Computed values

compound  symmetry  case  functional  remark  result
zirconium platinum sulfide Zr2PtS6  #12  at 6 GPa  HISS  -  calculated Eg (direct) 1.648 eV; hole effective mass mh* harmonically averaged over directions 0.431 mₑ
K-Cu compound K2Cu  #191  -  HSE06 hybrid DFT  -  near-Fermi-level density of states (DOS, window half-width ≈ 0.2 eV) 0.350 states/eV per atom; Fermi velocity averaged over the Fermi surface 7.714 10⁵ m/s; elastic stiffness c11 7.86 GPa; elastic stiffness c12 14.25 GPa; elastic stiffness c13 0.36 GPa; elastic stiffness c33 19.76 GPa
Ti2ZrSe4Te2  #164  -  r2SCAN+D3(BJ)  -  cell volume per atom 25.0 Å3/atom
Ru3Ni  P4/mmm  -  HSE06 hybrid DFT  -  calculated energy band gap 0.00 eV
Mo-Pt compound Mo2Pt3  #156  at 12 GPa  DFT-LDA  -  near-Fermi-level density of states (DOS, window half-width ≈ 0.2 eV) 0.823 states/eV per atom
calcium rhodium oxide Ca2RhO4  #139  -  HLE17  -  calculated energy band gap 0.00 eV
Ga6AsSb5  #25  -  DFT (PBEsol)  without LO-TO splitting  highest optical phonon frequency at Γ 243 1/cm
Ti2FeIr2PdZnGa  #24  -  r2SCAN meta-GGA  -  magnetic moment per atom 0.06 μ_B/atom
rubidium lead hafnium selenide Rb2PbHfSe4  #10  -  PET-OMat-S (machine-learned potential)  -  cell volume per atom 31.2 Å3/atom
titanium gallium nitride Ti3GaN2  #194  at 7.5 GPa  r2SCAN+SOC  -  near-Fermi-level density of states (DOS, window half-width ≈ 0.4 eV) 0.452 states/eV per atom
HgZnSe2  Ima2  -  r2SCAN meta-GGA  -  cell volume per atom 26.0 Å3/atom
NaPuCO5  P63/mmc  -  PBEsol+SOC  -  conduction-band effective mass 4.99 mₑ
rubidium iron fluoride RbFeF6  #166  -  HSE06 hybrid DFT  -  magnetic moment per atom 0.38 μ_B/atom
ScKS2O8  C2/m  on the lattice of ScAgS2O8  r2SCAN meta-GGA  -  median photon energy of the optical transitions 12.64 eV
barium molybdenum selenide BaMoSe3  #194  -  optPBE-vdW  doubtful  near-Fermi-level density of states (DOS, window half-width ≈ 0.2 eV) 0.445 states/eV per atom
Mg2Cd2ZnS5  P1  P1 order with 60% unlike pairs  r2SCAN meta-GGA  -  hole effective mass mh* harmonically averaged over directions 0.569 mₑ; E − E(Cm ordering) -1.956 meV per atom